Computed values

Crystal; Space group; Case; Method; Result; measured
In2PSb; P3m1; -; DFT (PBE); "lattice parameter a 4.440 Å; length of lattice vector c 7.331 Å"; -
monoclinic Sn4S7Se; No. 8; -; PBE+D3(BJ); "lattice parameter a 13.30 Å; unit cell dimension b 3.690 Å; length of lattice vector c 12.77 Å; ρ_calc 4.696 g/cm³; average nearest-neighbour interatomic distance 2.590 Å; cell angle beta (conventional cell) 118.6 degrees"; -
tetragonal LaCoSi; No. 129; -; DFT (PBEsol); "lattice parameter a 3.994 Å; length of lattice vector c 7.179 Å"; a = 4.069, c = 7.18 Å (PbFCl type)
orthorhombic SnSi2Ge3; No. 44; -; DFT (PBEsol); "lattice parameter a 4.048 Å; unit cell dimension b 12.14 Å; length of lattice vector c 5.739 Å; ρ_calc 4.625 g/cm³; average nearest-neighbour interatomic distance 2.436 Å; d_min (non-H atoms only) 2.402 Å"; -
Ca2Mg4AsN3; P1; La substituting for Ca (5-fold site), 1 in 6; r2SCAN meta-GGA; "lattice parameter a 3.837 Å; unit cell dimension b 6.504 Å; length of lattice vector c 7.383 Å; ⟨dNN⟩ (dopant site, 5-fold coordination) 2.822 Å; relative change in volume per atom 5.080 %"; -
trigonal ZrTe2 (zirconium ditelluride); No. 164; -; PBE+D3(BJ); "lattice parameter a 3.876 Å; length of lattice vector c 6.540 Å; ρ_calc 6.762 g/cm³; average nearest-neighbour interatomic distance 2.887 Å; average interlayer spacing 6.540 Å"; a = 3.94 Å (CdI2 type), density 6.38 g/cm³
monoclinic GaAl4P5; No. 8; -; DFT (PBE); "lattice parameter a 6.738 Å; unit cell dimension b 3.900 Å; length of lattice vector c 16.03 Å; ρ_calc 2.647 g/cm³; average nearest-neighbour interatomic distance 2.382 Å; mean interatomic distance between gallium and its 4 nearest neighbouring atoms 2.387 Å"; -
trigonal AlGaNAs; No. 156; substitutional germanium impurity at the aluminum site (4-fold site), Ge doping level: 12.5%; DFT (PBEsol); "lattice parameter a 3.565 Å; length of lattice vector c 11.92 Å; avg. dopant–NN distance 1.943 Å; relative change in volume per atom 0.836 %"; -
MgHgBr4; -; 2D sheet; DFT (PBE); "lattice parameter a 3.988 Å; unit cell dimension b 6.991 Å; average nearest-neighbour interatomic distance 2.742 Å; thickness between the outermost atoms 3.143 Å; mean interatomic distance between magnesium and its 6 nearest neighbouring atoms 2.724 Å"; -
rhombohedral Ag2Nb4O11; No. 161; substitutional nitrogen impurity at the oxygen site (site 5 of 5), sublattice concentration 1/22; r2SCAN meta-GGA; "lattice parameter a 6.225 Å; length of lattice vector c 37.31 Å; ⟨dNN⟩ (dopant site, 3-fold coordination) 2.072 Å; relative change in volume per atom 0.756 %"; -
In3PAs2; P3m1; -; DFT (PBEsol); "lattice parameter a 4.256 Å; length of lattice vector c 10.43 Å"; -
hexagonal ScTaN2; No. 194; substitutional phosphorus impurity at the nitrogen site, sublattice concentration 1/16; r2SCAN meta-GGA; "lattice parameter a 3.099 Å; length of lattice vector c 10.74 Å; ⟨dNN⟩ (dopant site, 6-fold coordination) 2.359 Å; relative change in volume per atom 3.490 %"; -
CoNiSi2; -; slab cut parallel to the (110) plane, ~9 Å thick ({110} of the parent tetragonal lattice); DFT (PBE); "lattice parameter a 4.415 Å; unit cell dimension b 4.745 Å; average nearest-neighbour interatomic distance 2.309 Å; thickness between the outermost atoms 6.700 Å"; -
ZnSnAs2; R3m; -; DFT (PBE); "lattice parameter a 4.208 Å; length of lattice vector c 20.58 Å"; -
tetragonal SnSi4Ge5; No. 82; substitutional gallium impurity at the silicon site, sublattice concentration 1/12; DFT-LDA; "lattice parameter a 8.898 Å; length of lattice vector c 5.598 Å; ⟨dNN⟩ (dopant site, 4-fold coordination) 2.422 Å; relative change in volume per atom 0.470 %"; -
triclinic SiGe; No. 1; substitutional aluminum impurity at the silicon site (site 5 of 5), sublattice concentration 1/15; r2SCAN meta-GGA; "lattice parameter a 3.924 Å; unit cell dimension b 5.558 Å; length of lattice vector c 10.41 Å; ⟨dNN⟩ (dopant site, 4-fold coordination) 2.446 Å; relative change in volume per atom 0.677 %"; -
beta-dichromium nitride; No. 162; substitutional carbon impurity at the nitrogen site (site 1 of 2), sublattice concentration 1/9; DFT (PBEsol); "lattice parameter a 4.731 Å; length of lattice vector c 4.354 Å; ⟨dNN⟩ (dopant site, 6-fold coordination) 1.915 Å; relative change in volume per atom 0.366 %"; -
Si2GeSn; P3m1; -; DFT (PBEsol); "lattice parameter a 4.062 Å; length of lattice vector c 6.731 Å; ρ_calc 4.273 g/cm³; average nearest-neighbour interatomic distance 2.457 Å; d_min (non-H atoms only) 2.414 Å"; -
trigonal AlBN2; No. 156; at a (0001) biaxial strain of -1.6%; DFT (PBEsol); "lattice parameter a 2.806 Å; length of lattice vector c 4.692 Å"; -
ScBiSb2Te6; -; Ge substituting for Sb (site 1 of 2) in a sheet, 1 in 4; DFT (PBEsol); "lattice parameter a 4.170 Å; unit cell dimension b 7.312 Å; thickness between the outermost atoms 7.274 Å; ⟨dNN⟩ (dopant site, 6-fold coordination) 2.935 Å; relative variation of the area per atom -1.858 %"; -
Ti2CuAl; Cmmm; -; DFT (PBEsol); "lattice parameter a 5.323 Å; unit cell dimension b 7.720 Å; length of lattice vector c 2.864 Å"; -
demicheleite-(Cl) (BiSCl); Pnma; Sb substituting for S, 1 in 8; PBE+D3(BJ); "lattice parameter a 7.826 Å; unit cell dimension b 4.018 Å; length of lattice vector c 9.951 Å; ⟨dNN⟩ (dopant site, 3-fold coordination) 2.998 Å; relative change in volume per atom 3.090 %"; -
tetragonal CaF2 (calcium fluoride); No. 139; at a (001) biaxial strain of -2%; DFT (PBEsol); "lattice parameter a 3.760 Å; length of lattice vector c 5.493 Å"; -
hexagonal CdZn2O3; No. 186; substitutional nitrogen impurity at the oxygen site (next to 3 Cd and 1 Zn), sublattice concentration 1/18; r2SCAN meta-GGA; "lattice parameter a 3.326 Å; length of lattice vector c 16.65 Å; ⟨dNN⟩ (dopant site, 4-fold coordination) 2.097 Å; relative change in volume per atom 0.004 %"; -